Computed values

1. amorphous GeO2 network, one Ar atom, at one cell's lowest site, centred 3.38 Å from the nearest atom of the undisturbed glass, closest contact Ar to O 3.39 Å, at rest: r2SCAN+rVV10 (remark: a learned potential made the glass) guest harm. vib. freq. (highest, glass fixed) 50 cm^-1, 2nd highest harmonic frequency from the guest-only partial Hessian 50 cm^-1, ω_harm of the guest (3rd highest mode, fixed host) 30 cm^-1
2. hydroxylated anatase TiO2(001), with 4.7 terminal OH per nm², reaction O-Ti(NMe2)3* + O3 → O-Ti(NMe2)2(NMeCH2-OOOH)* (oxidant's insertion; following O-H* + Ti(NMe2)4 → O-Ti(NMe2)3* + HNMe2; the grafted Ti is bonded to one O of the surface), 1.28 nm² cell: r2SCAN+rVV10 (remark: not checked against measurements; an electron probably moves on adsorption; one determinant describes ozone poorly; the starting surface has a lower form; the surface has already gained unpaired spins) activation energy from the adsorbed state 0.54 eV, overall activation energy, largest rise from any state to a later one 0.54 eV
3. reaction 1/2 [RhCl(CO)2]2(g) + 1/2 HCOOH(g) → Rh(s) + 1/2 CO2(g) + 2 CO(g) + HCl(g): optB88-vdW//rev-vdW-DF2 (remark: this method missed its lab check, putting depositions too far uphill) ΔG at 200 °C with each gas at 1 bar -0.15 eV, ΔG at 300 °C with each gas at 1 bar -0.49 eV
4. single Ca atom on freestanding monolayer 1H-WS2 with an O_S substitutional defect in the upper face, where it lands from below: r2SCAN+rVV10 QTAIM charge of Ca 1.05 e, shortest calcium–sulfur distance 2.77 Å
5. Al substituting for Si at the coincidence interface of C54 TiSi2(001) with N-terminated wurtzite AlN(000-1), substituting for Si 2.8 Å from the interface plane, one solute atom per 0.79 nm², matched at 4:9 surface cells, rotated by 0.1°, AlN strained by 2.5% and 1.9%, with a the shortest axis and c the longest: r2SCAN (remark: not checked against measurements; an idealized interface, with no sites tried inside the AlN) segregation energy from substitutional solution in the TiSi2 bulk (negative when the solute is bound) -0.87 eV
6. N dangling bond (two Si back-bonds) carrying added H in the interface region of Si3N4 on polar GaN, 3.3 Å into the amorphous Si3N4 from interface 1, the Ga face, (0001), of GaN against Si3N4: r2SCAN (remark: one site in one model; the defect moves or rebonds away from this site; a lower structure may be missing; not checked against measurements) binding energy of H relative to an interstitial H 1.8 Å into the amorphous Si3N4, EF at the GaN midgap (positive = bound) 0.62 eV, H binding energy (positive if bound) relative to interstitial H 1.8 Å into amorphous Si3N4, Fermi level at the CBM of GaN 0.62 eV
7. product complex for the gas-phase ligand-exchange reaction GeH2Cl2 + AlH3 → GeH3Cl + AlH2Cl, singlet: PW6B95-D3(BJ)//ωB97X-D3(BJ) (remark: not checked against measurements) enthalpy at 298 K with respect to the infinitely separated reactants -143.1 kJ/mol
8. GaInO4Zn (P2/m, monoclinic), Al-Li pair (Al(Ga)–Li(Zn)), with its cations ordered, net spin 2 μB at charge +1 and 1 μB at charge 0: HISS (remark: the pair isn't bound at some charges; the carrier changes its orbital on the way; from an extrapolated curve; such barriers missed their lab check, and real ones can be far lower) classical electron capture barrier at charge +1 from the configuration coordinate diagram 0.58 eV, classical hole trapping barrier from configuration-coordinate potential energy curves, defect charge 0 before capture 0.05 eV
9. alpha-quartz SiO2 (P3221), vacancy of O next to interstitial H, net spin 1 μB at charge 0 and 0 μB at charge -1, in a metastable form at charge 0: HSE06 (remark: one charge is never the lowest (negative U)) generalized coordinate change ΔQ, charge states 0/-1 8.27 amu^½ Å, largest atom displacement on changing charge state, 0/-1 1.51 Å
10. Ge-substituted Hf0.75Zr0.25O2 (monoclinic, P21/c) with a Ge cation fraction of 3.12%, stress-free, one quasi-random Hf23Zr8GeO64 cell: r2SCAN+rVV10 (remark: not checked against measurements) one third of the trace of the optical dielectric tensor 4.65
11. tetragonal O3PbTi, Li at the Ti position (Li(Ti)): r2SCAN (remark: this charge state isn't settled) r_min(Li–O), charge state q = -2 2.00 Å, off-center distance of the Li dopant, charge state -2 0.10 Å
12. (100) surface of δ-ZnCl2, ligand transfer Cl* + Zn(C2H5)2 → C2H5* + ZnCl(C2H5), which hands C2H5 to a top Zn atom (originally bonded to 4 Cl), 1.82 nm² cell: r2SCAN+rVV10 zero-point energy change upon adsorption prior to reaction 0.01 eV, ZPE correction to the reaction energy (separated reactants → separated products) 0.00 eV
13. H interstitial in amorphous In-W-O (In:W = 14:1), 156-atom sample no. 4, Fermi level at the conduction band minimum, against ½H2: HISS (remark: a learned potential made the glass; not checked against measurements; includes a lasting rearrangement of the glass) E_form at the most stable site (OH beside 2 trapped e⁻, q = -1) -0.43 eV
14. TS(RhCl(CO)2 + GeH4 → RhH(GeH3)Cl(CO)2, gas-phase oxidative addition), singlet path, step 2 of 2: ωB97X-D3(BJ) imag. freq. (abs. value) 32 cm^-1, q_Hirshfeld (first reactant fragment) -0.02 e
15. 4H-CSi, vanadium at the Si position, in its lowest form at each charge: DD-r2SCAN (remark: not checked against measurements) relaxation volume in charge state +1 with the Fermi level at the valence band maximum 2.0 Å^3, defect relaxation volume in charge state +1 at EF = E_CBM 2.5 Å^3, slope of defect formation energy vs. (001) biaxial tensile strain, charge state +1, Fermi level at VBM -95 meV/%, formation energy strain slope, uniaxial tension ∥ [100], q = +1, EF − E_VBM = 0 -38 meV/%
16. the reaction Al(EtCp)(CH3)2* → Al(EtCp)(CH3)* + CH3* on Al/Ni-terminated NiAl(110): rev-vdW-DF2 (remark: this method missed its lab check; an adsorbate's ring lies on the surface, and has nearly left its metal) forward activation barrier from the adsorbed reactant 0.17 eV
17. GaN (10-10) slab with every top Ga bonded to one NH2 and every top N to one H, after swapping 2.0 NH2/nm² for Br, 0.99 nm² cell: r2SCAN+rVV10 ΔE_vac vs. the unmodified surface (referenced to the potential deep in the slab) 0.86 eV
18. substitutional K on the Ru site in amorphous Ru80P20, mean over sites: RPBE on r2SCAN geometries (remark: not checked against measurements; a learned potential made the glass; only 1 site gave a value; sites were chosen for an easy hop of the host's atom) E_bind to an adjacent Ru vacancy (> 0 for attraction) 1.10 eV
19. the reaction AlH3(N(CH3)3)* → AlH3* + N(CH3)3* on Al/Sc-terminated Al3Sc(111) precovered with 2.5 acac per nm², 2.03 nm² cell, acac: acetylacetonate: rev-vdW-DF2 (remark: this method missed its lab check on clean surfaces' barriers; the barrier may be too high, as the path starts above the reactants' lowest state; the clean surface's cell may differ in width) transition-state energy relative to that on the clean surface, both referenced to the gas phase 1.27 eV
20. S on N's site with added H near the interface of SiO2 on the polar faces of GaN, 3.9 Å into the GaN from interface 1, the Ga face, (0001), of GaN against SiO2: HISS (remark: one site in one model; the same calculation in HSE06 missed its lab check) thermodynamic charge transition level ε(+2/0) referenced to the GaN valence band maximum 3.09 eV
21. O adsorbed on clean Ag(100), coverage 24.1 nm⁻², 1.33 nm² cell: r2SCAN+rVV10 (remark: a rebuilt layer, which a real surface needn't reach; from a provisional projection; the slab may be too thin) mean ICOHP of the intact Ag–Ag back bonds before modification, for surface Ag bonded to 2 O of the added atoms -0.59 eV, avg. ICOHP (Ag–Ag back bonds, intact), after modification, surface Ag bound to 2 added O -0.34 eV
22. an extra Co atom in amorphous MgSiO3, charge 0, mean over cells: r2SCAN (remark: a learned potential made the glass) Bader charge of Co at the transition state of migration 0.16 e, total magnetization at the diffusion saddle point 1 μ_B, nearest-neighbour distance of Co at the migration saddle point 1.92 Å, strain energy of the glass at the transition state of migration 2.12 eV
23. CH3OH* → CH3O* + H* on Cp-precovered Ir(111) (1.9 Cp/nm²), 1.61 nm² cell: optB88-vdW//rev-vdW-DF2 (remark: the same calculation in rev-vdW-DF2 missed its lab check on clean surfaces' barriers; the layer has a lower arrangement that the search missed) forward activation barrier from the adsorbed reactant 0.67 eV, reverse barrier height, Eb,rev, from products at infinite separation on the surface 0.70 eV
24. hydroxylated bixbyite In2O3(111) with 3.4×10¹⁴ cm⁻² bridging OH groups, reaction OH* + N2H4 → NHNH2* + H2O (surface group's replacement), 1.78 nm² cell: transition-state theory on ωB97M-V//r2SCAN+rVV10 (remark: not checked against measurements; the barrier may be largely the molecule's release from another site; the products lie above the transition state) log₁₀ of the rate of crossing the barrier from the gas, per free site, in s⁻¹, at p = 1 Torr and T = 400 °C 4.9, common logarithm of the rate constant in s⁻¹ for the adsorbed reactant to cross the barrier at 100 °C 2.1, common logarithm of the rate constant in s⁻¹ for the adsorbed reactant to cross the barrier at 200 °C 4.5, common logarithm of the rate constant in s⁻¹ for the adsorbed reactant to cross the barrier at 300 °C 6.1, common logarithm of the rate constant in s⁻¹ for the adsorbed reactant to cross the barrier at 400 °C 7.2